Computed values

DFT (r2SCAN) predicts that Mn2TiSn [P4/mmm] has a volume of 17 A^3/atom.

DFT (r2SCAN) predicts that TmPdZn [Pnma] has an unscreened plasma frequency of 4.25 eV, an rms electron group velocity at EF of 5.64 ×10⁵ m/s, an interconnect figure of merit ρλ of 16.4 ×10⁻¹⁶ Ω m², a ħω_p,min of 3.10 eV, a largest principal plasma frequency of 5.04 eV and an electrical resistivity times electron mean free path (ρ·λ) for transport along the best axis of 11.1 ×10⁻¹⁶ Ω m².

DFT (r2SCAN) predicts that Mg2Pt2Zn [Immm] has an average volume of magnesium atoms by Bader partitioning of 6.0 Å3, an average volume of platinum atoms by Bader partitioning of 29.2 Å3 and an average volume of zinc atoms by Bader partitioning of 14.7 Å3.

DFT (r2SCAN) gives rhombohedral ordered PtGa0.75Al0.25 [R3] a main component Vzz of the EFG tensor at Ga of -3.95 ×10²¹ V/m², an electric field gradient asymmetry η at the gallium nucleus of 0.22, a magnitude of the Ga quadrupole coupling constant of 16.3 MHz, a maximum gallium nuclear quadrupole resonance (NQR) frequency of 8.23 MHz, a main component Vzz of the EFG tensor at Al of -1.56 ×10²¹ V/m² and an electric field gradient asymmetry η at the aluminum nucleus of 0.00.

DFT (r2SCAN) gives monoclinic In2Pt3Pd2 [C2/m] a reflectance (λ = 450 nm) of 53 %, a reflectance (λ = 550 nm) of 57 %, a reflectance (λ = 633 nm) of 60 % and a reflectance (λ = 650 nm) of 61 %.

r2SCAN+rVV10 predicts that C8H5ClO3 [P21/c] has an avg. Bader charge (C) of 0.34 e, an avg. Bader charge (H) of 0.22 e, an avg. Bader charge (O) of -1.19 e and an avg. Bader charge (Cl) of -0.21 e.

DFT (r2SCAN) gives tetragonal InPt6Mo [P4/mmm] a bare conduction-electron plasma energy Ep of 3.16 eV, a minimum unscreened ħω_p over polarizations of 2.47 eV, a percentage of solar radiation absorbed by an opaque slab of 37 %, a daylight transmittance of a 10 nm film of 10 %, a spectral width of the hyperbolic regime of 0.00 eV and an average interband ε₂ between 800 and 2500 nm of 44.

DFT (r2SCAN) predicts that monoclinic Ni2Ti6N [C2/m] has a Ti 3d contribution to N(EF) in states per eV per Ti atom of 0.91, a Ni 3d contribution to N(EF) in states per eV per Ni atom of 0.39 and a N 2p contribution to N(EF) in states per eV per N atom of 0.044.

DFT (r2SCAN) gives tetragonal Ir5MnTi4 [P4/mmm] an electron occupation of the 3d subshell per titanium atom of 2.8, a centroid of the occupied Ti 3d PDOS (EF = 0) of -3.33 eV, an electron occupation of the 3d subshell per manganese atom of 5.5, a centroid of the occupied Mn 3d PDOS (EF = 0) of -3.23 eV, an electron occupation of the 5d subshell per iridium atom of 8.0 and a centroid of the occupied Ir 5d PDOS (EF = 0) of -3.84 eV.

r2SCAN+rVV10 gives orthorhombic LaSbTe [Pnma] a σ_abs/V for a small spherical nanoparticle in water at λ = 400–700 nm of 14 μm²/μm³ and a σ_abs/V for a small spherical nanoparticle in water at λ = 700–1350 nm of 5.0 μm²/μm³.

DFT (r2SCAN) predicts that monoclinic PaLi3Ge2Se6 [C2/m] has a me* (8° from [100]) of 29 m_0 and an electron effective mass along the b axis of 30 m_0.

r2SCAN+rVV10 predicts that rock-salt KCl [Fm-3m] has a ΔEf of -2.3 eV/atom. As measured, it has a formation enthalpy of -436 kJ/mol (NaCl type).

r2SCAN+U gives orthorhombic Np2RbBr11 [Ibam] an average volume of rubidium atoms by Bader partitioning of 31.7 Å3, an average volume of neptunium atoms by Bader partitioning of 18.7 Å3 and an average volume of bromine atoms by Bader partitioning of 40.6 Å3.

r2SCAN+rVV10 gives orthorhombic Sn2LaSb2 [Cmcm] a main component Vzz of the EFG tensor at La of 7.41 ×10²¹ V/m², an electric field gradient asymmetry η at the lanthanum nucleus of 0.56, a magnitude of the La quadrupole coupling constant of 36.9 MHz and a maximum lanthanum nuclear quadrupole resonance (NQR) frequency of 7.65 MHz.

DFT (r2SCAN) gives orthorhombic AuPtRb2O4 [Amm2] an average volume of rubidium atoms by Bader partitioning of 27.0 Å3, an average volume of platinum atoms by Bader partitioning of 24.5 Å3, an average volume of gold atoms by Bader partitioning of 23.0 Å3 and an average volume of oxygen atoms by Bader partitioning of 15.9 Å3.

DFT (r2SCAN) predicts that BaNiGa3 [I4mm] has a real part of the dielectric function at 633 nm of -6.3 and an ε2 at 633 nm of 13.

r2SCAN+rVV10 predicts that Ba2Pa(SH)S4 [Cmc21] has a dNN(H–S) of 1.35 angstrom, a dNN(Pa–S) of 2.47 angstrom and a dNN(Ba–S) of 3.09 angstrom.

r2SCAN+rVV10 predicts that monoclinic InSe has a dNN(In–Se) of 2.68 angstrom.

DFT (r2SCAN) gives orthorhombic NiVNb [Amm2] a L* value of 82, an a* of 1, a b* of 0.00 and a CIE 1976 a,b chroma of 1.

DFT (r2SCAN) predicts that rhombohedral CuPdMgSr [R3m] has a L* value of 81, an a* of 2, a b* of 9 and a CIE 1976 a,b chroma of 9.

r2SCAN+rVV10 predicts that rhombohedral Mo6CaTe8 [R-3] has a calculated bandgap energy of 0.0 eV.

DFT (r2SCAN) predicts that Ag3Zn3Al2 [C2/m] has a L* value of 87, an a* of -1, a b* of -2 and a CIE 1976 a,b chroma of 2.

r2SCAN+rVV10 predicts that triclinic Al4Mn3La12Se28 [P1] has an electron effective mass of 6.90 m_0.

r2SCAN+rVV10 predicts that tetragonal HgTl2GeTe4 [I-42m] has an electron occupation of the 6s subshell per thallium atom of 1.9, a Tl 6s-band center vs. VBM (occupied states) of -5.00 eV, an electron occupation of the 6p subshell per thallium atom of 1.2, an electron occupation of the 5d subshell per mercury atom of 10, a Hg 5d-band center vs. VBM (occupied states) of -7.00 eV and an electron occupation of the 4s subshell per germanium atom of 1.4.